Calculated properties

Formula & Symmetry & Theory & Second-order elastic constant C$_{44}$ [GPa] \\
\hline
ordered Ta$_{0.5}$Nb$_{0.5}$C & P-6m2 & MACE-MPA-0 (machine-learned potential) & 108.4 \\